β-SiC, K on the C site (KC), defect charge of +3 by r2SCAN + T-matrix (remark: not checked against measurements; the defect's scattering is probably a little low; a weak resonance can come from the cell's size) → resonant phonon-scattering frequency 3.2 THz